Computed values

tetragonal Hf2Si2PI (#99), neutral V_{Hf} (next to 4 I and 4 Si), simulation box of 24 atoms by DFT-r2SCAN → average DOS within approximately ±0.4 eV of the Fermi level 0.301 states/eV per atom
CuPt-ordered Ga2AsSb (R3m) by PBE+D3 → average DOS within approximately ±0.4 eV of the Fermi level 0.038 states/eV per atom
cubic PdSe2 (palladium diselenide) (#205) by DFT-r2SCAN (remark: doubtful: the average over energy may be far from the value at the Fermi level itself, and can even change the other way) → average DOS within approximately ±0.4 eV of the Fermi level 0.537 states/eV per atom
rhombohedral HfTiC2 (#166), Nb_{Ti}, on 1 of 7 sublattice sites by DFT-PBE → average DOS within approximately ±0.4 eV of the Fermi level 0.173 states/eV per atom
hexagonal ditantalum nitride (#162) by DFT-PBE → average DOS within approximately ±0.4 eV of the Fermi level 0.370 states/eV per atom, modulus of rigidity (Hill average) 150.2 GPa, modulus of elasticity (Hill average) 383.0 GPa, elastic constant C11 471.7 GPa, elastic constant C12 173.1 GPa, elastic constant C13 197.5 GPa; vs observed: Ta2N (P63/mmc): Young's modulus 350 GPa (as-sputtered, less dense than annealed film, on sapphire, nanoindentation)
hexagonal TiCrB (#189), Cl_{B} (next to 6 Cr and 3 Ti), Cl doping level: 16.7% by DFT-PBE → average DOS within approximately ±0.4 eV of the Fermi level 0.722 states/eV per atom, spin polarization P close to the Fermi level -16.76 %, M_tot per cell 5.926 Bohr magnetons, max. atomic spin moment m_s 1.002 Bohr magnetons
hexagonal Sr2Ag5Zn5 (#183) by DFT-PBEsol (remark: doubtful) → average DOS within approximately ±0.4 eV of the Fermi level 0.488 states/eV per atom
RuPt4 (I4/mmm), neutral Pt-on-Ru antisite, 25-atom cell by PW91 → average DOS within approximately ±0.4 eV of the Fermi level 1.346 states/eV per atom
hcp magnesium, Ag_{Mg}, Ag doping level: 6.25% by DFT-PBEsol → average DOS within approximately ±0.4 eV of the Fermi level 0.389 states/eV per atom
trigonal Cd3S2Se (#164), Bi_{S}, Bi doping level: 12.5% by DFT-r2SCAN → average DOS within approximately ±0.4 eV of the Fermi level 0.198 states/eV per atom
ZrSnTe4 (P-3m1), Bi substituting for Te (next to 3 Zr), 6.25% Bi by PBE+D3(BJ) → average DOS within approximately ±0.4 eV of the Fermi level 0.483 states/eV per atom
tetragonal Ba2FeNbO6 (barium iron niobate) (#123), N_{O} (next to 2 Nb), N doping level: 8.33% by DFT-PBE → average DOS within approximately ±0.4 eV of the Fermi level 0.187 states/eV per atom, spin polarization P close to the Fermi level -6.28 %, M_tot per cell 8.49 Bohr magnetons, max. atomic spin moment m_s 3.546 Bohr magnetons
tetragonal PbSiGe2 (#115), B_{Si}, on 1 of 8 sublattice sites by DFT-PBE → average DOS within approximately ±0.4 eV of the Fermi level 0.162 states/eV per atom
WTiSe2Te2 (P-6m2), P substituting for Se, 12.5% P by DFT (LDA) → average DOS within approximately ±0.4 eV of the Fermi level 0.631 states/eV per atom
monoclinic Au7Cu (#12), neutral V_{Au} (site 3 of 4), simulation box of 24 atoms by DFT-PBE → average DOS within approximately ±0.4 eV of the Fermi level 0.294 states/eV per atom
Ta2NbN3 (P-6m2) by vdW-DF-cx → average DOS within approximately ±0.4 eV of the Fermi level 0.083 states/eV per atom
Zr2TaNbN4 (Pmm2), Hf substituting for Nb, 1 in 4 by DFT-PBEsol → average DOS within approximately ±0.4 eV of the Fermi level 0.339 states/eV per atom
marcasite iron ditelluride (#58) by DFT-PBEsol → average DOS within approximately ±0.4 eV of the Fermi level 0.337 states/eV per atom
monoclinic NiPd3GeSi3 (#6) by DFT-PBEsol → average DOS within approximately ±0.4 eV of the Fermi level 0.287 states/eV per atom, formation energy referenced to the Pm phases of Ni4GeSi3 and Pd4GeSi3 19.27 meV atom⁻¹
GeSi4C (P3m1), neutral O interstitial, 24-atom cell by SCAN → average DOS within approximately ±0.4 eV of the Fermi level 0.072 states/eV per atom
orthorhombic Ta2SiGe (#44) by rev-vdW-DF2 → average DOS within approximately ±0.4 eV of the Fermi level 0.435 states/eV per atom
orthorhombic Ti4Fe5CoGa2 (#38) by DFT-PBE (remark: doubtful) → average DOS within approximately ±0.4 eV of the Fermi level 0.833 states/eV per atom, spin polarization P close to the Fermi level -3.84 %, max. atomic spin moment m_s 1.775 Bohr magnetons, formation energy referenced to the P63/mmc phases of Ti2Fe3Ga and Ti2Co3Ga 3.920 meV atom⁻¹
trigonal ZrWC (#156), neutral Zr_{W}, simulation box of 27 atoms by DFT-PBEsol → average DOS within approximately ±0.4 eV of the Fermi level 0.590 states/eV per atom
delta-molybdenum mononitride (#186), S_{N} (site 2 of 2), on 1 of 16 sublattice sites by DFT-r2SCAN → average DOS within approximately ±0.4 eV of the Fermi level 0.376 states/eV per atom